First-principles data

compound; case; functional; remark; result
a-InGaO (In:Ga = 3:1); O atom (bonded to 4 In at 2.10 to 2.44 Å), no defects, quench #7; LAK on r²SCAN geometries; "such values missed their lab check; a learned potential made the glass"; C_Q(¹⁷O) 2.68 MHz
a-GaZnO (Ga:Zn = 1:5); "O atom (bonded to 1 Ga and 3 Zn; 2.44 Å from the defect) at an O vacancy (charge +2; the missing O was bonded to 5 Zn; nearest metals Zn at 2.3 Å, Zn at 2.3 Å, Zn at 2.4 Å, Zn at 2.6 Å and Zn at 2.7 Å)"; HSE06 on r²SCAN geometries; "such values missed their lab check; a learned potential made the glass; includes a lasting rearrangement of the glass"; C_Q(¹⁷O) -3.63 MHz
amorphous InGaZnO4 of low density (4.75 g/cm³); "O atom (bonded to 2 In and 1 Zn; 3.24 Å from the defect) at two interstitial H from a split H2 (charge 0; as one H on metal and a hydroxyl; the metals nearest to either H are In at 1.7 Å, Zn at 2.4 Å, Zn at 2.4 Å, In at 2.8 Å and Zn at 3.4 Å)"; HSE06 on r²SCAN geometries; "such values missed their lab check; a learned potential made the glass; the structure isn't a minimum in HSE06"; C_Q(¹⁷O) 4.85 MHz
amorphous InGaZnO_x (In/Ga/Zn molar ratio 3/2/1); "O atom (bonded to 3 In; 3.81 Å from the defect) at interstitial H (charge +1; as a hydroxyl; nearest metals Zn at 2.4 Å, Ga at 2.5 Å, Zn at 2.5 Å, In at 2.9 Å and In at 3.1 Å)"; DFT-r2SCAN; "such values missed their lab check; a learned potential made the glass"; "C_Q(¹⁷O) 4.70 MHz; ηQ 0.54"
amorphous InGaZnO_x (In/Ga/Zn molar ratio 1/3/6); "O atom (bonded to 1 Ga and 3 Zn; 2.83 Å from the defect) at an O vacancy holding one H (charge -1; as H on metal; the missing O was bonded to 1 In, 1 Ga and 2 Zn; nearest metals Zn at 1.6 Å, Zn at 1.8 Å, Ga at 2.2 Å, In at 2.3 Å and Zn at 2.6 Å)"; DFT-r2SCAN; "such values missed their lab check; a learned potential made the glass; it may ionize in a larger cell; metals trap two of the electrons, and in HSE06 such forms are almost never as stable as charge +1"; "C_Q(¹⁷O) 3.21 MHz; ηQ 0.53"
amorphous InGaZnO_x (In/Ga/Zn molar ratio 2/1/2); "O atom (neighbours Ga at 1.88 Å (which has 5 O), Zn at 2.04 Å (4 O), In at 2.18 Å (4 O), In at 2.25 Å (6 O); 2.43 Å from the defect) at an O vacancy (charge +2; the missing O was bonded to 2 In and 1 Zn; nearest metals In at 1.7 Å, In at 2.4 Å, Zn at 2.8 Å, Ga at 3.1 Å and Zn at 3.5 Å)"; LAK on r²SCAN geometries; "such values missed their lab check; a learned potential made the glass"; "C_Q(¹⁷O) 2.60 MHz; ηQ 0.40"
amorphous InGaZnO_x (In/Ga/Zn molar ratio 2/3/1); O atom (bonded to 2 In and 1 Ga at 1.86 to 2.09 Å), no defects, quench #5; r²SCAN with semicore states; "such values missed their lab check; a learned potential made the glass"; C_Q(¹⁷O) 5.83 MHz
a-InGaO (In:Ga = 1:5); "O atom (bonded to 3 Ga; 2.34 Å from the defect) at interstitial H (charge -1; as a hydroxyl; nearest metals Ga at 2.3 Å, Ga at 2.7 Å, Ga at 2.7 Å, Ga at 2.7 Å and In at 2.8 Å)"; LAK on r²SCAN geometries; "such values missed their lab check; a learned potential made the glass; metals trap two of the electrons, and in HSE06 such forms are almost never as stable as charge +1; includes a lasting rearrangement of the glass"; C_Q(¹⁷O) 5.36 MHz